First-principles data

When InFeBa2F9 [P2_1, no. 4] is calculated with PBE+U, the net magnetization is 0.31 Bohr magnetons per atom.
We ran MACE-MPA-0 (machine-learned potential) on Cu3S2Se [P-6m2] and found that its volume per atom is 18.3 Å³ per atom.
When ordered Sn0.0625Ge0.0625Si0.875 [P-42m, no. 111] (-1.6% (001) biaxial strain) is calculated with DFT (PBE), the E(ε) − E(0) is 5.537 meV/atom and the mean biaxial stress (tension positive) is -2.596 GPa.
When Li2AsBiO6 [R3, no. 146] is calculated with mBJ, the computed energy gap is 2.84 eV.
We ran DFT-LDA on In2GaSb3 [I-4m2] (remark: without LO-TO splitting) and found that its highest-frequency Γ mode without LO–TO splitting is 206 cm-1.
When Al2RuBiO6 [R3, no. 146] is calculated with DFT (PBE), the density of states within about 0.2 eV of the Fermi energy is 0.420 states/eV per atom, the spin polarization P close to the Fermi level is -96.36 % and the largest on-site spin moment is 0.834 μ_B.
We ran DFT (PBE) on Ga2CaP2 [P6_3/mmc, no. 194] (remark: without LO-TO splitting) and found that its highest-frequency Γ mode without LO–TO splitting is 315 cm-1.
We ran DFT-LDA on PbCaSe2 [R-3m, no. 166] and found that its computed lowest direct band-gap energy E_dir is 1.383 eV.
We ran DFT (PBE) on B2 CuPd (remark: doubtful) and found that its density of states within about 0.2 eV of the Fermi energy is 0.692 states/eV per atom.
We ran DFT (PBEsol) on NiHfSi2 [Pmn2_1, no. 31] and found that its longest center-to-vertex distance in the Ni coordination polyhedron is 2.580 Å.
When GeSiO4 [P21] (+1.6% uniaxial strain along [001], other dimensions held) is calculated with RPBE+D3, the me* is 0.64 m0.
We ran DFT (PBEsol) on AuZnP3 [C2/m] (-3% uniaxial strain along [100]) and found that its longest center-to-vertex distance in the Au coordination polyhedron is 2.332 Å and its ⟨ε⊥⟩ is 0.954 %.